Simulation summary

[r2SCAN+D3(BJ)] Sr6AsN (C2/m): ΔE_f = -0.60 eV/atom
[LDA] Ti2SnN (R-3m, No. 166): ΔE_f = -1.35 eV/atom
[HSE] Hf2AuB2 (Cmmm, No. 65) (remark: doubtful: it includes the strain energy of another functional's geometry): ΔE_f = -0.79 eV/atom
[r²SCAN] YVCu2Te4 (P2/m, No. 10): ΔE_f = -0.67 eV/atom
[PBEsol+D3(BJ)] ordered Cd0.2Hg0.8S0.8Se0.2 (R3m, No. 160): ΔE_f = -0.31 eV/atom
[GGA-PBEsol] TlInSeBr6 (I-4, No. 82): ΔE_f = -0.58 eV/atom
[r2SCAN+SOC] KCuSe (Cmcm, No. 63): ΔE_f = -0.76 eV/atom
[r²SCAN] ordered In0.25Ga0.5Al0.25As (R3m, No. 160): ΔE_f = -0.46 eV/atom
[rev-vdW-DF2] NbRhAl2 (P4/mmm, No. 123): ΔE_f = -0.62 eV/atom
[PET-OMAD-S (machine-learned potential)] Zn2Hg4Se5Te (P3m1): ΔE_f = -0.29 eV/atom
[MS0] Hf4CF3 (Pm-3m, No. 221): ΔE_f = -0.89 eV/atom
[r2SCAN+rVV10] ordered SnZnSe0.5Te1.5 (R3m, No. 160): ΔE_f = -0.29 eV/atom
[WC] Sc2ZrGa (Pmmm, No. 47) (remark: doubtful: it includes the strain energy of another functional's geometry): ΔE_f = -0.27 eV/atom
[GGA-PBEsol] Ga6ScAlO12 (R-3): ΔE_f = -2.21 eV/atom
[MACE-MPA-0+D3(BJ) (machine-learned potential)] ordered Sc0.25In0.25Al0.5N (P2/m, No. 10): ΔE_f = -1.11 eV/atom
[LDA] Zr2TiSSe5 (Cm, No. 8): ΔE_f = -1.37 eV/atom